According to HSE06 + spin-orbit coupling, valence-band holes in monoclinic Sn₂Zr₃S₈ (space group C2/m) has a Seebeck coefficient at 600 K (doping 1e+18 per cm³) of 591 μV/K, a Seebeck coefficient at 600 K (doping 1e+19 per cm³) of 394 μV/K, a Seebeck coefficient at 600 K (doping 1e+20 per cm³) of 206 μV/K and a Seebeck coefficient at 600 K (doping 1e+21 per cm³) of 76 μV/K.

According to r2SCAN + spin-orbit coupling, electrons in TiCoBi (space group F-43m) (remark: The undoped crystal's own electrons and holes change the coefficient by 10 μV/K or more up to 10¹⁹ per cm³ at 900 K, and the second set's often at heavier doping and lower temperature too. Those values hang on the gap, and on giving electrons and holes the same relaxation time. HSE06 gives these bands a gap of 1.10 eV) has a Seebeck coefficient at 600 K (doping 1e+18 per cm³) of -771 μV/K, a Seebeck coefficient at 600 K (doping 1e+19 per cm³) of -577 μV/K, a Seebeck coefficient at 600 K (doping 1e+20 per cm³) of -380 μV/K and a Seebeck coefficient at 600 K (doping 1e+21 per cm³) of -189 μV/K.

At the HSE06 + spin-orbit coupling level, electrons in Zn2GaAsO6 (space group C2/c) shows a Seebeck coefficient at 600 K (doping 1e+18 per cm³) of -421 μV/K, a Seebeck coefficient at 600 K (doping 1e+19 per cm³) of -229 μV/K and a Seebeck coefficient at 600 K (doping 1e+20 per cm³) of -79 μV/K.

At the r2SCAN + spin-orbit coupling level, mobile electrons in rocksalt ErAs (remark: The undoped crystal's own electrons and holes change the coefficient by 10 μV/K or more up to 10²⁰ per cm³ at 300 K, up to 10²¹ at 600 K and up to 10²¹ at 900 K, and the second set's often at heavier doping and lower temperature too. Those values hang on the overlap, and on giving electrons and holes the same relaxation time. r2SCAN can close a real gap. In the DFT code and without spin-orbit coupling, HSE06 gives these bands no gap) shows a Seebeck coefficient at 600 K (doping 1e+18 per cm³) of -14 μV/K, a Seebeck coefficient at 600 K (doping 1e+19 per cm³) of -14 μV/K, a Seebeck coefficient at 600 K (doping 1e+20 per cm³) of -16 μV/K and a Seebeck coefficient at 600 K (doping 1e+21 per cm³) of -24 μV/K.

According to r2SCAN + spin-orbit coupling, holes in Y4Zr3O12 (space group P-1) has a Seebeck coefficient at 600 K (doping 1e+18 per cm³) of 801 μV/K, a Seebeck coefficient at 600 K (doping 1e+19 per cm³) of 602 μV/K, a Seebeck coefficient at 600 K (doping 1e+20 per cm³) of 404 μV/K and a Seebeck coefficient at 600 K (doping 1e+21 per cm³) of 210 μV/K.

At the HSE06 + spin-orbit coupling level, valence-band holes in orthorhombic TaGa₂SbO₈ (space group Cmmm) shows a Seebeck coefficient at 600 K (doping 1e+18 per cm³) of 647 μV/K, a Seebeck coefficient at 600 K (doping 1e+19 per cm³) of 449 μV/K, a Seebeck coefficient at 600 K (doping 1e+20 per cm³) of 256 μV/K and a Seebeck coefficient at 600 K (doping 1e+21 per cm³) of 105 μV/K.

At the r2SCAN + spin-orbit coupling level, valence-band holes in hexagonal TiBaO₃ shows a Seebeck coefficient at 600 K (doping 1e+18 per cm³) of 738 μV/K, a Seebeck coefficient at 600 K (doping 1e+19 per cm³) of 540 μV/K, a Seebeck coefficient at 600 K (doping 1e+20 per cm³) of 345 μV/K and a Seebeck coefficient at 600 K (doping 1e+21 per cm³) of 177 μV/K.

According to r2SCAN + spin-orbit coupling, holes in MoN2 (space group P-6m2) (remark: The undoped crystal's own electrons and holes change the coefficient by 10 μV/K or more up to 10¹⁸ per cm³ at 900 K, and the second set's often at heavier doping and lower temperature too. Those values hang on the gap, and on giving electrons and holes the same relaxation time. r2SCAN usually makes a gap too narrow. HSE06 gives these bands a gap of 1.17 eV) has a Seebeck coefficient at 600 K (doping 1e+18 per cm³) of 508 μV/K, a Seebeck coefficient at 600 K (doping 1e+19 per cm³) of 315 μV/K, a Seebeck coefficient at 600 K (doping 1e+20 per cm³) of 155 μV/K and a Seebeck coefficient at 600 K (doping 1e+21 per cm³) of 70 μV/K.

According to HSE06 + spin-orbit coupling, mobile electrons in tetragonal Al₂SbP (space group I4̄2d) has a Seebeck coefficient at 600 K (doping 1e+18 per cm³) of -555 μV/K, a Seebeck coefficient at 600 K (doping 1e+19 per cm³) of -358 μV/K, a Seebeck coefficient at 600 K (doping 1e+20 per cm³) of -177 μV/K and a Seebeck coefficient at 600 K (doping 1e+21 per cm³) of -58 μV/K.

At the HSE06 + spin-orbit coupling level, electrons in Rb3Au7 (space group Cmmm) shows a Seebeck coefficient at 600 K (doping 1e+18 per cm³) of -2 μV/K, a Seebeck coefficient at 600 K (doping 1e+19 per cm³) of -2 μV/K, a Seebeck coefficient at 600 K (doping 1e+20 per cm³) of -2 μV/K and a Seebeck coefficient at 600 K (doping 1e+21 per cm³) of 1 μV/K.

According to r2SCAN + spin-orbit coupling, mobile electrons in rhombohedral BaNb₂O₁₁P₂ (space group R3̄m) has a Seebeck coefficient at 600 K (doping 1e+18 per cm³) of -704 μV/K, a Seebeck coefficient at 600 K (doping 1e+19 per cm³) of -506 μV/K, a Seebeck coefficient at 600 K (doping 1e+20 per cm³) of -321 μV/K and a Seebeck coefficient at 600 K (doping 1e+21 per cm³) of -183 μV/K.

According to r2SCAN + spin-orbit coupling, mobile electrons in rhombohedral In₂CaP₂ (space group R3̄m) (remark: The undoped crystal's own electrons and holes change the coefficient by 10 μV/K or more up to 10¹⁸ per cm³ at 900 K, and the second set's often at heavier doping and lower temperature too. Those values hang on the gap, and on giving electrons and holes the same relaxation time. r2SCAN usually makes a gap too narrow. HSE06 gives these bands a gap of 1.13 eV) has a Seebeck coefficient at 600 K (doping 1e+18 per cm³) of -542 μV/K, a Seebeck coefficient at 600 K (doping 1e+19 per cm³) of -347 μV/K, a Seebeck coefficient at 600 K (doping 1e+20 per cm³) of -181 μV/K and a Seebeck coefficient at 600 K (doping 1e+21 per cm³) of -91 μV/K.

According to r2SCAN + spin-orbit coupling, valence-band holes in orthorhombic GaZn₂O₂N (space group Cmc2₁) has a Seebeck coefficient at 600 K (doping 1e+18 per cm³) of 754 μV/K, a Seebeck coefficient at 600 K (doping 1e+19 per cm³) of 556 μV/K, a Seebeck coefficient at 600 K (doping 1e+20 per cm³) of 361 μV/K and a Seebeck coefficient at 600 K (doping 1e+21 per cm³) of 186 μV/K.

According to r2SCAN + spin-orbit coupling, mobile electrons in rhombohedral RhAuS₂ (space group R3̄m) (remark: The undoped crystal's own electrons and holes change the coefficient by 10 μV/K or more up to 10¹⁹ per cm³ at 900 K, and the second set's often at heavier doping and lower temperature too. Those values hang on the gap, and on giving electrons and holes the same relaxation time. r2SCAN usually makes a gap too narrow. HSE06 gives these bands a gap of 1.53 eV) has a Seebeck coefficient at 600 K (doping 1e+18 per cm³) of -620 μV/K, a Seebeck coefficient at 600 K (doping 1e+19 per cm³) of -424 μV/K, a Seebeck coefficient at 600 K (doping 1e+20 per cm³) of -233 μV/K and a Seebeck coefficient at 600 K (doping 1e+21 per cm³) of -85 μV/K.

At the r2SCAN + spin-orbit coupling level, mobile electrons in tetragonal AlLuO₃ (space group I4/mcm) shows a Seebeck coefficient at 600 K (doping 1e+18 per cm³) of -541 μV/K, a Seebeck coefficient at 600 K (doping 1e+19 per cm³) of -344 μV/K, a Seebeck coefficient at 600 K (doping 1e+20 per cm³) of -160 μV/K and a Seebeck coefficient at 600 K (doping 1e+21 per cm³) of -44 μV/K.

According to r2SCAN + spin-orbit coupling, mobile electrons in monoclinic Cd₂MgO₃ (space group Cc) has a Seebeck coefficient at 600 K (doping 1e+18 per cm³) of -391 μV/K, a Seebeck coefficient at 600 K (doping 1e+19 per cm³) of -203 μV/K and a Seebeck coefficient at 600 K (doping 1e+20 per cm³) of -69 μV/K.

At the HSE06 + spin-orbit coupling level, valence-band holes in rhombohedral BiRbS₂ (space group R3̄m) shows a Seebeck coefficient at 600 K (doping 1e+18 per cm³) of 824 μV/K, a Seebeck coefficient at 600 K (doping 1e+19 per cm³) of 625 μV/K, a Seebeck coefficient at 600 K (doping 1e+20 per cm³) of 427 μV/K and a Seebeck coefficient at 600 K (doping 1e+21 per cm³) of 228 μV/K.

At the r2SCAN + spin-orbit coupling level, mobile electrons in monoclinic Ag₃ScAs₂O₈ (space group C2/m) shows a Seebeck coefficient at 600 K (doping 1e+18 per cm³) of -464 μV/K, a Seebeck coefficient at 600 K (doping 1e+19 per cm³) of -270 μV/K and a Seebeck coefficient at 600 K (doping 1e+20 per cm³) of -104 μV/K.

At the r2SCAN + spin-orbit coupling level, valence-band holes in orthorhombic NbSbO₄ (space group Pna2₁) shows a Seebeck coefficient at 600 K (doping 1e+18 per cm³) of 745 μV/K, a Seebeck coefficient at 600 K (doping 1e+19 per cm³) of 547 μV/K, a Seebeck coefficient at 600 K (doping 1e+20 per cm³) of 348 μV/K and a Seebeck coefficient at 600 K (doping 1e+21 per cm³) of 149 μV/K.

At the r2SCAN + spin-orbit coupling level, electrons in LaMg3As3 (space group P63/mmc) (remark: The undoped crystal's own electrons and holes change the coefficient by 10 μV/K or more up to 10¹⁸ per cm³ at 900 K, and the second set's often at heavier doping and lower temperature too. Those values hang on the gap, and on giving electrons and holes the same relaxation time. r2SCAN usually makes a gap too narrow. HSE06 gives these bands a gap of 1.20 eV) shows a Seebeck coefficient at 600 K (doping 1e+18 per cm³) of -633 μV/K, a Seebeck coefficient at 600 K (doping 1e+19 per cm³) of -435 μV/K, a Seebeck coefficient at 600 K (doping 1e+20 per cm³) of -243 μV/K and a Seebeck coefficient at 600 K (doping 1e+21 per cm³) of -81 μV/K.

At the r2SCAN + spin-orbit coupling level, mobile electrons in monoclinic HfAsO₄F (space group C2/m) shows a Seebeck coefficient at 600 K (doping 1e+18 per cm³) of -693 μV/K, a Seebeck coefficient at 600 K (doping 1e+19 per cm³) of -495 μV/K, a Seebeck coefficient at 600 K (doping 1e+20 per cm³) of -301 μV/K and a Seebeck coefficient at 600 K (doping 1e+21 per cm³) of -126 μV/K.

According to HSE06 + spin-orbit coupling, mobile electrons in monoclinic GaMgAgTe₃ (space group Cm) has a Seebeck coefficient at 600 K (doping 1e+18 per cm³) of -493 μV/K, a Seebeck coefficient at 600 K (doping 1e+19 per cm³) of -305 μV/K, a Seebeck coefficient at 600 K (doping 1e+20 per cm³) of -150 μV/K and a Seebeck coefficient at 600 K (doping 1e+21 per cm³) of -42 μV/K.

According to HSE06 + spin-orbit coupling, valence-band holes in monoclinic Ti₂ThO₆ (space group C2/c) has a Seebeck coefficient at 600 K (doping 1e+18 per cm³) of 804 μV/K, a Seebeck coefficient at 600 K (doping 1e+19 per cm³) of 606 μV/K, a Seebeck coefficient at 600 K (doping 1e+20 per cm³) of 408 μV/K and a Seebeck coefficient at 600 K (doping 1e+21 per cm³) of 212 μV/K.

At the HSE06 + spin-orbit coupling level, mobile electrons in tetragonal LaHO (space group P4/nmm) shows a Seebeck coefficient at 600 K (doping 1e+18 per cm³) of -520 μV/K, a Seebeck coefficient at 600 K (doping 1e+19 per cm³) of -324 μV/K, a Seebeck coefficient at 600 K (doping 1e+20 per cm³) of -146 μV/K and a Seebeck coefficient at 600 K (doping 1e+21 per cm³) of -70 μV/K.